Simulation summary

Compound  System  Theory  Remark  Average length of the stretching bonds [Å]
(101)-oriented alpha-cristobalite SiO₂ with 4.9 Q3 Si-OH surface sites per nm²  band of the Zn-O stretch of O bonded to Hf and Zn (mixed with the bend of OH bonded to Hf and Si; the lower in wavenumber of 2 such; one mode per cell) at the reacting site after the step Hf-O-H* + ZnEt2 → Hf-O-ZnEt* + C2H6 (earlier: HfCl4 binds at O-H and loses Cl as HCl, then H2O replaces the grafted group's Cl with OH, releasing HCl (three times)), 1.6 nm² cell  GGA-PBEsol  another conformer than in r2SCAN+rVV10; the product may have lower forms  1.847